Compound	Symmetry	Method	Result
GeF3	R-3, rhombohedral	DFT-r2SCAN	⟨q_Bader⟩(Ge) 2.23 e; ⟨q_Bader⟩(F) -0.74 e
Sc3TiTa3N8	R-3m, rhombohedral	DFT-r2SCAN	reflectivity for light of wavelength 450 nm 29 %; reflectivity for light of wavelength 550 nm 17 %; reflectivity for light of wavelength 633 nm 52 %; reflectivity for light of wavelength 650 nm 56 %
Ca3La3YS8	R-3m, rhombohedral	r2SCAN+rVV10	La NQCC (absolute value) 15.5 MHz; max. NQR freq. (La) 3.29 MHz; EFG tensor eigenvalue V_zz for Y -0.59 ×10²¹ V/m²; EFG asymmetry parameter η at the Y site 0.00
ordered ZnGa0.8Al0.2	Pmmn, orthorhombic	DFT-r2SCAN	volume-normalized absorption cross section of a small nanosphere in water (400–700 nm) 4.6 μm²/μm³; volume-normalized absorption cross section of a small nanosphere in water (700–1350 nm) 1.2 μm²/μm³
CaNiPt2	R-3m, rhombohedral	DFT-r2SCAN	modulus of rigidity 68.2 GPa; E 177 GPa; Poisson's ratio σ 0.30; density 11.9 g cm⁻³; incompressibility K 149 GPa; universal elastic anisotropy index 0.21
BiO(NO3)	Pcca, orthorhombic	r2SCAN+rVV10	elastic stiffness C11 147 GPa; elastic stiffness C12 43.1 GPa; elastic stiffness C13 47.4 GPa; elastic stiffness C22 71.1 GPa; elastic stiffness C23 42.8 GPa; elastic stiffness C33 143 GPa
Zr4NbZn3	P4/mmm, tetragonal	DFT-r2SCAN	mean Zr Bader volume 17.1 Å3; mean Nb Bader volume 22.6 Å3; mean Zn Bader volume 20.2 Å3
Sr2BiSbO6	C2/m	DFT-HSE06	calculated electronic band gap 3.16 eV
CaCuScTe3	P2_1/m, monoclinic	r2SCAN+rVV10	V/N 26.9 Å³ per atom
Fe2CoPd5	Pbam, orthorhombic	DFT-r2SCAN	D(E_F) 0.46 per eV per atom
TlPaF6	R-3m, rhombohedral	DFT-r2SCAN	first-neighbor distance r(Pa–F) 2.10 Å; first-neighbor distance r(Tl–F) 2.93 Å
KNiTc2O8	C2/m, monoclinic	r2SCAN+U	PDOS(E_F) of nickel 3d orbitals per eV per atom of Ni 0.33; PDOS(E_F) of technetium 4d orbitals per eV per atom of Tc 0.74; PDOS(E_F) of oxygen 2p orbitals per eV per atom of O 0.17